Computed values

With HSE06, we obtain for Cu in an interfacial interstitial site of the Si0.5Ge0.5/Si(001) heterostructure (1.69×10¹⁴ per cm²) (remark: another sort of site lies lower; the alloy is an ordered stand-in) an interstitial energy in the silicon interior with respect to the main interface site of 0.01 eV, an energy at an interstitial site in the interface with respect to the main interfacial site of 0.00 eV and an E_rel of an interstitial in the Si0.5Ge0.5 interior vs. the main interface site of 0.21 eV. Calculations on the cubic aluminum arsenide (110)/tetragonal AlGaAs2(100) [zincblende (110)] interface, coincidence cell 3 with HSE06 (remark: this method missed its lab check) yield a band offset VBM(AlAs) − VBM(AlGaAs2) of -0.25 eV and a band offset CBM(AlAs) − CBM(AlGaAs2) of -0.04 eV. Calculations on Fm-3m Fe3Si(111) on P6/mmm ScB2(0001) with r2SCAN+rVV10 yield an ideal work of separation (W_sep) of 5.46 J/m², a shortest film–substrate distance of 1.87 Å and a work function difference (Fe3Si minus ScB2) of -1.89 eV. With r2SCAN+rVV10, we obtain for cubic scandium trialuminide (110) grown on tetragonal copper gallium sulfide (101) a shortest film–substrate distance of 2.37 Å and an interface dipole of -1.34 eV. With r²SCAN, we obtain for a NbRh/aluminum nitride (000-1) Schottky contact a γ_int of 1.91 J/m². Calculations on Ag(001) on Ti-ended PbTiO3(100) (tetragonal perovskite structure) with r2SCAN+rVV10 (remark: this method failed a lab check: a work of adhesion's change between two substrates) yield a separation work of 0.86 J/m², a work of adhesion (limited to the metal's work of cohesion) of 0.86 J/m² and a wetting angle of 110 deg. Calculations on a platinum silicide/O-terminated diamond(001) Schottky contact with r²SCAN yield a γ_int of -1.65 J/m². With r2SCAN+rVV10 with HSE06 band edges, we obtain for hexagonal nickel antimonide (0001)/orthorhombic yttrium fluoride (101) (remark: this method failed a lab check: a barrier's change between two metals on one substrate) a barrier height ΦBn of 3.09 eV and a barrier height ΦBp of 7.23 eV. Calculations on a NiBi2/4H-SiC(000-1) Schottky contact with r²SCAN yield a γ_int of 1.07 J/m². With r2SCAN+rVV10, we obtain for fcc cobalt(111) grown on cubic rubidium selenide (111) (remark: this method failed a lab check: work of separation) an ideal work of separation (W_sep) of 0.41 J/m². Calculations on the interface of sodium tantalate with K0.5Na0.5TaO3 on NaTaO3(001) with a dielectric-dependent hybrid with spin–orbit coupling (remark: this method failed a lab check: barrier for electrons) yield a band offset CBM(K0.5Na0.5TaO3) − CBM(NaTaO3) of -0.270 eV. Calculations on I4/mmm In(110) on P-4m2 InGaP2(100) [zincblende (110)] with r2SCAN+rVV10 with HSE06 band edges (remark: this method failed a lab check: a barrier's change between two metals on one substrate) yield a barrier height ΦBn of 1.00 eV and a barrier height ΦBp of 0.79 eV. With r2SCAN+rVV10 with HSE06 band edges, we obtain for cubic titanium nitride (100)/chalcopyrite magnesium germanium arsenide (001) (remark: this method failed a lab check: a barrier's change between two metals on one substrate) a barrier height ΦBn of 1.27 eV and a barrier height ΦBp of 0.24 eV. Calculations on a crystalline PdV gate electrode on zirconia, with 2 O/nm² at the interface with r2SCAN with HSE06 band edges (remark: a learned potential made the glass; doubtful) yield a barrier height ΦBp of 3.837 eV. With r2SCAN+rVV10 with HSE06 band edges, we obtain for cubic LiZn(100)/tetragonal InGaSb2(100) [zincblende (110)] (remark: this method failed a lab check: a barrier's change between two metals on one substrate) a barrier height ΦBn of -0.08 eV and a barrier height ΦBp of 0.20 eV. Calculations on cubic FeCo(110) grown on hexagonal tungsten diselenide (0001) with r2SCAN+rVV10 yield a shortest film–substrate distance of 2.49 Å and an interface dipole of 0.66 eV.